crystal  symmetry  system  functional  result
L12 Ag3Au  Pm-3m  (111) surface, slab: large  learned potential, on a structure that it relaxed and DFT didn't  adsorption energy of O by a learned potential, on a structure that it relaxed and DFT didn't 2.44 eV; adsorption energy of OH by a learned potential, on a structure that it relaxed and DFT didn't 0.58 eV; adsorption energy of O less that of OH by a learned potential, on a structure that it relaxed and DFT didn't 1.86 eV
ScIrZn(011) surface  Cmcm, no. 63  -  r2SCAN meta-GGA  work function 3.84 eV